Calculated properties

| formula | space group | case | functional | result |
|---|---|---|---|---|
| TiSi2O6 | C222 | -0.75% biaxial strain in the (100) plane | PET-MAD-S 1.6 (machine-learned potential) | strain-induced change in total energy 0.886 meV/atom; half-trace of the in-plane stress tensor (compression negative) -1.158 GPa |
| ordered Ga0.8Al0.2P0.2As0.8 | #8 | - | DFT-PBEsol | mean atomic volume 22.2 Å3/atom |
| ordered In0.5Ga0.5Se | #187 | on the lattice of InGaS2 | HSE06@PBE | calculated band-gap energy 1.29 eV |
| KScNb2O6 | Amm2 | - | DFT-PBE | mean atomic volume 13.2 Å3/atom |
| Zr5Al2C3 | R-3m | - | SevenNet-l3i5 (machine-learned potential) | E_form -0.73 eV atom⁻¹ |
| HgCdPBr | #25 | - | GW (G0W0 from PBE) | calculated lowest direct band-gap energy E_dir 2.019 eV |
| V2Zr3CN4 | #166 | on the lattice of Ti3V2CN4 | DFT (LDA) | density of states within about 0.2 eV of the Fermi energy 0.363 states/eV per atom |
| NbZr2HfN4 | #65 | +2.25% biaxial strain in the (001) plane | DFT-r2SCAN | calculated band-gap energy 0.00 eV |